DFT results

r²SCAN predicts that TaNi6Zn [P-6m2] has a bulk elastic modulus of 219 GPa.
r²SCAN gives Hf3InN [Cmcm] a bulk elastic modulus of 149 GPa.
r²SCAN predicts that In3Rh [No. 136] has a bulk elastic modulus of 88 GPa.
r²SCAN predicts that Y2Ni4As3P [P-4m2] has a bulk elastic modulus of 138 GPa.
r²SCAN predicts that AlCu4Y2Ge3 [No. 115] has a bulk elastic modulus of 111 GPa.
r²SCAN predicts that Ca4In2Al [R-3m] has a bulk elastic modulus of 31 GPa.
r²SCAN gives ZnAuCu2Mg2Sc2 [No. 115] a bulk elastic modulus of 88 GPa.
r²SCAN gives Mg2YSi2 [No. 139] a bulk elastic modulus of 73 GPa.
r²SCAN+rVV10 predicts that La6Si2Te3Se [No. 12] has a bulk elastic modulus of 61 GPa.
r²SCAN predicts that Sn6Pt2Pd [No. 164] has a bulk elastic modulus of 101 GPa.
r²SCAN gives Zn10MgSc [No. 47] a bulk elastic modulus of 87 GPa.
r²SCAN+rVV10 predicts that BiLa4SbAs2 [No. 10] has a bulk elastic modulus of 63 GPa.